Computed values

gaseous As(SH)2, name: bis(sulfanyl)arsenic | binary-encounter-Bethe (BEB) theory on G0W0 levels//ωB97X-D3(BJ) (remark: this method missed its lab check) | peak total electron-impact ionization cross section 13.1 Å²
amorphous SiO2 with 2.1 OSiMe3 and 2.1 OH per nm², etch step (*O)3Si(OSi(CH3)3) + HF(g) + HF(g) → (*O)2SiF(OSi(CH3)3) + *OH + HF(g) (HF breaking the Si-O back bond, with a second HF as the proton's relay), at the Si that starts bonded to O at 1.60, O at 1.60, O at 1.66 and O at 1.66 Å, whose 1.66 Å bond breaks, 1.45 nm² cell | RPBE//r2SCAN+rVV10 (remark: not checked against measurements; a better way to the gas may need less; one patch of a glass that a learned potential made; one site of one small amorphous model; the reference surface relaxed to a lower form) | desorption energy of the gaseous product 0.28 eV